Computed values

Zn2ScO6P (#15) by r²SCAN → average Zn Bader charge 1.34 e, average Sc Bader charge 2.18 e, average P Bader charge 3.90 e, average O Bader charge -1.46 e
AlAgSiSe4 (#82) by r2SCAN+rVV10 → average Ag Bader charge 0.34 e, average Al Bader charge 2.21 e, average Si Bader charge 2.20 e, average Se Bader charge -1.19 e
Sr2PtAg (Amm2) by r²SCAN → average Sr Bader charge 1.33 e, average Pt Bader charge -1.65 e, average Ag Bader charge -1.01 e
In5ZnSc6 (#65) by r²SCAN → average Sc Bader charge 1.29 e, average Zn Bader charge -1.15 e, average In Bader charge -1.32 e
GaMnV (#194) by r²SCAN → average V Bader charge 0.73 e, average Mn Bader charge 0.09 e, average Ga Bader charge -0.81 e
K7O2I2Br (#139) by r2SCAN+rVV10 → average K Bader charge 0.79 e, average O Bader charge -1.52 e, average I Bader charge -0.83 e, average Br Bader charge -0.85 e
SrV7O12 (C2/m) by r2SCAN+U → average Sr Bader charge 1.61 e, average V Bader charge 1.99 e, average O Bader charge -1.29 e
Cu3Ba2Ge5 (#72) by r²SCAN → average Ba Bader charge 1.22 e, average Cu Bader charge -0.17 e, average Ge Bader charge -0.39 e
Mg3La6N (#166) by r²SCAN → average La Bader charge 0.53 e, average Mg Bader charge -0.46 e, average N Bader charge -1.81 e
InCu2SeS2 (#9) by r²SCAN → average Cu Bader charge 0.58 e, average In Bader charge 1.21 e, average Se Bader charge -0.73 e, average S Bader charge -0.82 e
Al2YBa3O8 (#13) by r²SCAN → average Ba Bader charge 1.58 e, average Y Bader charge 2.22 e, average Al Bader charge 2.54 e, average O Bader charge -1.51 e
ordered Cs0.625Rb0.375Br (#166) by r2SCAN+rVV10 → average Cs Bader charge 0.83 e, average Rb Bader charge 0.84 e, average Br Bader charge -0.84 e
ScMgRuPt (F-43m) by r²SCAN → average Sc Bader charge 1.59 e, average Mg Bader charge 1.60 e, average Ru Bader charge -1.22 e, average Pt Bader charge -1.96 e
VTaAlO6 (#102) by r2SCAN+U → average Al Bader charge 2.60 e, average Ta Bader charge 3.06 e, average V Bader charge 2.26 e, average O Bader charge -1.32 e
AlAuLa (#187) by r²SCAN → average La Bader charge 1.51 e, average Au Bader charge -2.13 e, average Al Bader charge 0.63 e
ThPb3Tl2Te6 (#12) by r2SCAN+rVV10 → average Tl Bader charge 0.43 e, average Pb Bader charge 0.79 e, average Th Bader charge 2.00 e, average Te Bader charge -0.87 e
Ir5NiY6 (#65) by r²SCAN → average Y Bader charge 1.67 e, average Ni Bader charge -1.00 e, average Ir Bader charge -1.80 e
Sc6MgHf (P4/mmm) by r²SCAN → average Sc Bader charge 0.62 e, average Mg Bader charge -0.85 e, average Hf Bader charge -2.90 e
V3N2 (#167) by r²SCAN → average V Bader charge 1.15 e, average N Bader charge -1.73 e
C11H7ClFN3O (#9) by r2SCAN+rVV10 → average C Bader charge 0.44 e, average H Bader charge 0.17 e, average O Bader charge -1.22 e, average N Bader charge -1.30 e, average Cl Bader charge -0.24 e, average F Bader charge -0.69 e
FeRh14Cu (Amm2) by r²SCAN → average Fe Bader charge 0.76 e, average Rh Bader charge -0.07 e, average Cu Bader charge 0.19 e
PaTl3F8 (#221) by r²SCAN → average Tl Bader charge 0.91 e, average Pa Bader charge 3.27 e, average F Bader charge -0.75 e
C4H9Br3FMnN (P21) by r2SCAN+rVV10 → average N Bader charge -1.06 e, average H Bader charge 0.17 e, average Mn Bader charge 1.32 e, average C Bader charge 0.25 e, average Br Bader charge -0.70 e, average F Bader charge -0.68 e
Ir3Rh3Ta2 (#47) by r²SCAN → average Ta Bader charge 1.70 e, average Rh Bader charge -0.40 e, average Ir Bader charge -0.73 e
Ga3Co5 (#65) by r²SCAN → average Co Bader charge -0.17 e, average Ga Bader charge 0.28 e
Sc4BiSbSe2 (P2/m) by r²SCAN → average Sc Bader charge 1.57 e, average Bi Bader charge -1.52 e, average Sb Bader charge -1.66 e, average Se Bader charge -1.56 e
Cu4Ca2Si3P (#99) by r²SCAN → average Ca Bader charge 1.39 e, average Cu Bader charge -0.16 e, average Si Bader charge -0.27 e, average P Bader charge -1.32 e
CeEr3S6 (P21/m) by r²SCAN → average Ce Bader charge 1.90 e, average Er Bader charge 1.98 e, average S Bader charge -1.31 e
CuTeSeCl (#14) by r2SCAN+rVV10 → average Cu Bader charge 0.50 e, average Te Bader charge 0.47 e, average Se Bader charge -0.33 e, average Cl Bader charge -0.65 e
CuKHF6 (#1) by r²SCAN → average K Bader charge 0.93 e, average Cu Bader charge 1.83 e, average H Bader charge 0.74 e, average F Bader charge -0.58 e
CoMgF6 (#163) by r2SCAN+U → average Mg Bader charge 1.81 e, average Co Bader charge 2.04 e, average F Bader charge -0.64 e
Cd2Ba3Li2As4 (#164) by r2SCAN+rVV10 → average Li Bader charge 0.85 e, average Ba Bader charge 1.29 e, average Cd Bader charge 0.48 e, average As Bader charge -1.64 e